Simulation summary

According to HISS, N_O-H complex near the a-HfO2/a-In2O3 interface (z = 2.3 Å into amorphous In2O3, with z = 0 at interface 1) (remark: one site in one model; a metastable level in HSE06; the glass itself may hold the carrier; the passivant doesn't stay bonded at the defect; includes a wider rearrangement of the stack; its depth differs with its charge; the same calculation in HSE06 missed its lab check) has a +6/+5 trap level above the valence band edge of amorphous In2O3 of 2.84 eV and a +2/+1 trap level above the valence band edge of amorphous In2O3 of 1.98 eV.